{"formula": "clean (111) facet of Ir", "case": "reaction Ru(EtCp)2 → C14H17Ru* + H* (by C-H scission; Ru(EtCp)2 = bis(ethylcyclopentadienyl)ruthenium), 1.02 nm² cell, gas at 10 Pa", "xc": "transition-state theory on rev-vdW-DF2//r2SCAN+rVV10", "remark": "this method missed its lab check on sticking probabilities; a higher saddle may lie on the way; crowded by its periodic images; with estimated vibrations", "log10 of the reverse rate constant in s⁻¹ (250 °C)": 7.0, "log10 of the reaction probability per collision (250 °C)": 0.0}
{"formula": "a-Ta2O5 with a surface OH coverage of 4.7 per nm²", "case": "reaction O-H* + Mo(MeCp)(CO)2(NO) → O-Mo(CO)2(NO)* + MeCpH (Mo(MeCp)(CO)2(NO) = dicarbonyl(methylcyclopentadienyl)(nitrosyl)molybdenum), 1.27 nm² cell, gas at 10 Pa", "xc": "transition-state theory on optB88-vdW//r2SCAN+rVV10", "remark": "r2SCAN+rVV10 missed its lab check on sticking probabilities; an upper limit; one patch of a glass that a learned potential made; the slab has a lower form", "Arrhenius activation energy of the reaction from the adsorbed state (250 °C) [eV]": 1.02, "log10 of the rate constant of the reaction from the adsorbed state in s⁻¹ (250 °C)": 3.4, "log10 of the reaction probability per collision (250 °C)": -2.8}
{"formula": "clean (110) facet of W", "case": "HfI4 adsorbed on a full inhibitor layer of aniline (bound by aniline → C6H6N* + ½ H2; 2.7 per nm²), less one molecule per cell,, 1.48 nm² cell, gas at 10 Pa", "xc": "transition-state theory on optB88-vdW//r2SCAN+rVV10", "remark": "not checked against measurements; with estimated vibrations", "log10 of the equilibrium fractional coverage by the intact molecule, ignoring reactions (250 °C)": 0.0}
{"formula": "(0001) face of beta-Si3N4 carrying 6.0 silicon-hydrogen bonds and 6.0 NH groups per square nanometre", "case": "reaction Si-H* + Hf(NMe2)4 → Si-NMe2* + HfH(NMe2)3 (Hf(NMe2)4 = tetrakis(dimethylamido)hafnium), 1.50 nm² cell", "xc": "ωB97M-V//r2SCAN+rVV10", "remark": "not checked against measurements", "reaction energy (from the separated reactants to the adsorbed products) [eV]": -0.29, "reaction energy (from the separated reactants to the separated products) [eV]": 0.14, "desorption energy of the gaseous product [eV]": 0.43}
{"formula": "bare TiN(100)", "case": "reaction Mo(cht)(CO)3 → C10H7MoO3* + H* (by C-H scission, on the surface's metal atoms; Mo(cht)(CO)3 = tricarbonyl(cycloheptatriene)molybdenum) at a full inhibitor layer of 3-hexyne (bound by hexyne → C6H9* + ½ H2; 2.8 per nm²), less one molecule per cell,, 1.78 nm² cell", "xc": "optB88-vdW//r2SCAN+rVV10", "remark": "not checked against measurements; other bonds change too", "reaction energy (from the separated reactants to the adsorbed products) [eV]": -0.02}
{"formula": "bare TaN(100) (cubic, distorted)", "case": "inhibitor layer of trimethoxy(propyl)silane (bound by Si(nPr)(OMe)3 → SiC6H15O3* + ½ H2), 1.54 nm² cell", "xc": "optB88-vdW//r2SCAN+rVV10", "remark": "r2SCAN+rVV10 missed its lab check on layers' densities and losses; its electronic state is in doubt", "saturation coverage (until sites run out or further molecules gain over 1.8 eV less than the first) [molecules per nm²]": 1.3}
{"formula": "a-HfO2 with a surface OH coverage of 6.7 per nm²", "case": "tris(cyclopentadienyl)lanthanum adsorbed on a full inhibitor layer of aniline (bound by aniline + OH* → C6H6N* + H2O; 4.2 per nm²), less one molecule per cell,, 1.19 nm² cell, gas at 10 Pa", "xc": "transition-state theory on ωB97M-V//r2SCAN+rVV10", "remark": "not checked against measurements; one patch of a glass that a learned potential made; with estimated vibrations", "log10 of the equilibrium fractional coverage by the intact molecule, ignoring reactions (250 °C)": -2.8}
{"formula": "Co native oxide surface model: wurtzite CoO(0001), 5.7 OH/nm², all bridging", "case": "reaction O-[C6H11]* + Hf(NMe2)4 → O-Hf(NMe2)3* + [C6H11]NMe2* (Hf(NMe2)4 = tetrakis(dimethylamido)hafnium) at a full inhibitor layer of 3-hexyne (bound by hexyne + H* → C6H11*; 2.8 per nm²), less one molecule per cell,, 1.40 nm² cell", "xc": "optB88-vdW//r2SCAN+rVV10", "remark": "not checked against measurements; this method nearly closes the oxide's gap", "reaction energy (from the separated reactants to the adsorbed products) [eV]": -0.89}
{"formula": "(0001) facet of hexagonal La2O3 bearing 10.0 hydroxyl (OH) groups per square nanometer", "case": "reaction [C4H9S]* + Ru(EtCp)2 → EtCp* + [C4H9S]Ru(EtCp) (Ru(EtCp)2 = bis(ethylcyclopentadienyl)ruthenium) at a full inhibitor layer of butanethiol (bound by BuSH + OH* → C4H9S* + H2O; 5.8 per nm²), 1.20 nm² cell, gas at 10 Pa", "xc": "transition-state theory on r2SCAN+rVV10", "remark": "not checked against measurements; crowded by its periodic images; from a constrained structure, not a true saddle; the final products' energy is unknown; the slab has a lower form; the surface has many forms, and lower ones may exist; with estimated vibrations", "log10 of the net rate per site in s⁻¹, ignoring competing reactions (150 °C)": -120.9, "log10 of the net rate per site in s⁻¹, ignoring competing reactions (250 °C)": -98.1, "log10 of the net rate per site in s⁻¹, ignoring competing reactions (350 °C)": -82.6}
{"formula": "Ru(0001)-(2×2)-O (0.25 ML, hcp sites)", "case": "reaction Ru(EtCp)2 → C14H17Ru* + H* (by C-H scission, on the surface's metal atoms; Ru(EtCp)2 = bis(ethylcyclopentadienyl)ruthenium) at a full inhibitor layer of aniline (bound by aniline → C6H6N* + ½ H2; 4.0 per nm²), less one molecule per cell,, 1.76 nm² cell", "xc": "optB88-vdW//r2SCAN+rVV10", "remark": "not checked against measurements", "transition-state energy (relative to the separated reactants) [eV]": 0.19, "activation barrier (from the adsorbed state) [eV]": 1.26, "shift of the transition-state energy by the inhibitor (inhibited less uninhibited surface, each at its best site) [eV]": 1.13, "reaction energy (from the separated reactants to the adsorbed products) [eV]": 0.03}
{"formula": "hydroxylated wz-ZnO(0001) slab with a bridging OH surface density of 5.6 nm⁻²", "case": "reaction O-[C3H9Si]* + HfCl4 → O-HfCl3* + [C3H9Si]Cl at a full inhibitor layer of (dimethylamino)trimethylsilane (bound by SiMe3(NMe2) + H* → SiC3H9* + C2H7N; 2.8 per nm²), less one molecule per cell,, 1.44 nm² cell", "xc": "optB88-vdW//r2SCAN+rVV10", "remark": "not checked against measurements; an unconfirmed saddle; the polar slab has an unscreened field", "transition-state energy (relative to the separated reactants) [eV]": -1.04, "activation barrier (from the adsorbed state) [eV]": 2.40}
{"formula": "a-InGaZnO4 with a surface OH coverage of 6.9 per nm²", "case": "reaction Mo(PhEt)2 → Mo(PhEt)* + PhEt (Mo(PhEt)2 = bis(ethylbenzene)molybdenum), 1.16 nm² cell", "xc": "r2SCAN+rVV10", "remark": "this method missed its lab check on barriers; a lower path may exist; crowded by its periodic images; one patch of a glass that a learned potential made; the slab has a lower form", "transition-state energy (relative to the separated reactants) [eV]": 0.12}
{"formula": "methylated amorphous SiO2 (a model of SiOCH), with 2.8 Si-CH3 and 1.4 OH per nm², carrying the product of O-H* + Ru(dmpd)2 → O-Ru(dmpd)* + Hdmpd", "case": "reaction Ru(dmpd)* + H2 → RuH* + Hdmpd, 1.45 nm² cell, gas at 10 Pa", "xc": "transition-state theory on rev-vdW-DF2//r2SCAN+rVV10", "remark": "not checked against measurements; one patch of a glass that a learned potential made; the precursor's own reaction is doubtful; the slab may have a lower form", "Arrhenius activation energy of desorption of the gaseous product (250 °C) [eV]": 3.58, "log10 of the rate constant of desorption of the gaseous product in s⁻¹ (250 °C)": -13.6}
{"formula": "clean (111) facet of Pt", "case": "reaction Hf(NMe2)4 → C8H23HfN4* + H* (by C-H scission; Hf(NMe2)4 = tetrakis(dimethylamido)hafnium) at a full inhibitor layer of butanal (bound by butanal → C4H7O* + ½ H2; 5.4 per nm²), less one molecule per cell,, 1.67 nm² cell, gas at 10 Pa", "xc": "transition-state theory on rev-vdW-DF2//r2SCAN+rVV10", "remark": "not checked against measurements; a product has no bond to the surface, and might desorb; the reference layer relaxed to a lower form; with estimated vibrations", "log10 of the reverse rate constant in s⁻¹ (250 °C)": 7.4}
{"formula": "bare NiSi(010), in the setting Pnma, whose b is the shortest axis versus amorphous HfO2 with 6.7 OH per nm²", "case": "initial uptake of tetrakis(dimethylamido)hafnium with no inhibitor, precursor at 10 Pa", "xc": "transition-state theory on rev-vdW-DF2//r2SCAN+rVV10 (no better than guessing on published processes)", "remark": "this method missed its lab check on sticking probabilities; first steps on ideal surfaces, not a film's selectivity; one patch of a glass that a learned potential made; the slab has a lower form; this approach missed its lab check on selectivity; uptake on NiSi(010) may be too high", "log10 of the uptake rate on NiSi(010) over that on HfO2 (150 °C)": 0.0, "log10 of the uptake rate on NiSi(010) over that on HfO2 (250 °C)": 0.0, "log10 of the uptake rate on NiSi(010) over that on HfO2 (350 °C)": 0.2}
{"formula": "amorphous Al2O3 with 7.2 OH per nm²", "case": "reaction MoCl5 → MoCl4* + Cl* at a full inhibitor layer of FC6H4NH2 (bound by FC6H4NH2 + OH* → C6H5NF* + H2O; 3.6 per nm²), less one molecule per cell,, 1.11 nm² cell, gas at 10 Pa", "xc": "transition-state theory on optB88-vdW//r2SCAN+rVV10", "remark": "not checked against measurements; an unconfirmed saddle; one patch of a glass that a learned potential made; the slab has a lower form; with estimated vibrations", "log10 of the rate constant of the reaction from the adsorbed state in s⁻¹ (400 °C)": 6.5}
{"formula": "bare Mo(110)", "case": "reaction MoCl5 → MoCl4* + Cl* at a full inhibitor layer of FC6H4NH2 (bound by FC6H4NH2 → C6H5NF* + ½ H2; 2.6 per nm²), less one molecule per cell,, 1.54 nm² cell, gas at 10 Pa", "xc": "transition-state theory on rev-vdW-DF2//r2SCAN+rVV10", "remark": "not checked against measurements; its electronic state is in doubt; the product can fall back, so it assumes a further step that takes 1 s; with estimated vibrations", "log10 of the net rate per site in s⁻¹, ignoring competing reactions (250 °C)": -0.8, "log10 of the net rate per site in s⁻¹, ignoring competing reactions (400 °C)": -0.6, "log10 of the net rate per site in s⁻¹, ignoring competing reactions (550 °C)": -0.5}
{"formula": "hydrogen-passivated Si0.5Ge0.5(100)-(2×1) surface with a single H on every dimer atom", "case": "reaction Ge-H* + MoO2Cl2 → Ge-(MoO2Cl2·H)*, 1.22 nm² cell", "xc": "rev-vdW-DF2//r2SCAN+rVV10", "remark": "not checked against measurements; one random arrangement of the alloy", "reaction energy (from the separated reactants to the adsorbed products) [eV]": -0.11}
{"formula": "(2×1)-reconstructed Si(100) with each dimer atom capped by a single H compared with amorphous SiO2 bearing 4.1 OH/nm²", "case": "initial uptake of SnCl4 with no inhibitor, precursor at 10 Pa", "xc": "transition-state theory on optB88-vdW//r2SCAN+rVV10 (no better than guessing on published processes)", "remark": "r2SCAN+rVV10 missed its lab check on sticking probabilities; first steps on ideal surfaces, not a film's selectivity; one patch of a glass that a learned potential made; the slab has a lower form; this approach missed its lab check on selectivity; uptake on H-terminated Si is rough; uptake on SiO2 may be too low", "log10 of the uptake rate on H-terminated Si over that on SiO2 (400 °C)": -3.9, "log10 of the uptake rate on H-terminated Si over that on SiO2 (550 °C)": -2.9}
{"formula": "Si(100)-(2×1), with one Cl on each dimer atom", "case": "reaction RuO4 → RuO3* + O* (opening one of the surface's Si-Si bonds, with one of its O inserted into a bond of the surface), 1.18 nm² cell, gas at 10 Pa", "xc": "transition-state theory on rev-vdW-DF2//r2SCAN+rVV10", "remark": "this method missed its lab check on sticking probabilities; a higher saddle may lie on the way; a lower, reacted state exists; a structure isn't fully relaxed", "log10 of the reaction probability per collision (250 °C)": 0.0}
{"formula": "hydroxylated rutile SnO2(110) (4.7 terminal and 4.7 bridging OH per nm²)", "case": "reaction O-[C3H9Si]* + MoO2Cl2 → O-MoO2Cl* + [C3H9Si]Cl at a full inhibitor layer of (dimethylamino)trimethylsilane (bound by SiMe3(NMe2) + H* → SiC3H9* + C2H7N; 2.3 per nm²), 1.29 nm² cell", "xc": "optB88-vdW//r2SCAN+rVV10", "remark": "not checked against measurements; sensitive to the slab's thickness", "reaction energy (from the separated reactants to the adsorbed products) [eV]": -0.28, "reaction energy (from the separated reactants to the separated products) [eV]": 0.26}
{"formula": "amorphous WO3 with 4.1 × 10¹⁴ OH/cm² (model of W native oxide)", "case": "H2 adsorbed on a full inhibitor layer of butylphosphonic acid (bound by BuPO3H2 + OH* → PC4H10O3* + H2O; 1.4 per nm²), 1.46 nm² cell, gas at 10 Pa", "xc": "transition-state theory on optB88-vdW//r2SCAN+rVV10", "remark": "r2SCAN+rVV10 missed its lab check on layers' densities and losses; one patch of a glass that a learned potential made", "log10 of the equilibrium fractional coverage by the intact molecule, ignoring reactions (250 °C)": -7.8}
{"formula": "disordered RuO2 on Ru(0001) with an OH density of 3.8 nm⁻² (ruthenium native-oxide model)", "case": "reaction O-H* + Ru(chd)(CO)3 → O-Ru(CO)3(chd·H)* (Ru(chd)(CO)3 = tricarbonyl(1,3-cyclohexadiene)ruthenium), 1.57 nm² cell", "xc": "optB88-vdW//r2SCAN+rVV10", "remark": "not checked against measurements; its electronic state is in doubt; one patch of a glass that a learned potential made; other bonds change too", "reaction energy (from the separated reactants to the adsorbed products) [eV]": -0.78}
{"formula": "bare C54-TiSi2(001) slab", "case": "tetrakis(dimethylamido)hafnium adsorbed on a full inhibitor layer of acetic acid (bound by AcOH → C2H3O2* + H*; 3.2 per nm²), less one molecule per cell,, 1.57 nm² cell", "xc": "r2SCAN+rVV10", "remark": "the slab has a lower form", "shortest distance from the molecule's Hf to the surface's Si [Å]": 2.96, "height of the precursor's Hf above the undisturbed layer's top heavy atom [Å]": -1.3, "net Bader charge of the adsorbed molecule [e]": -0.04}